First-principles data

crystal; symmetry; method; remark; transverse wave speed c_T in a polycrystalline solid [km s⁻¹]; Debye temperature from elastic constants [K]
Hg2Zn2Se2TeS; R3m, no. 160; DFT (PBE); doubtful: the k-mesh, or the interpolation on it, may be too coarse; 1.492; 165.3
Hf3ZrSi4Se4; I4mm; PET-OMAD-S+D3(BJ) (machine-learned potential); -; 3.163; 405.1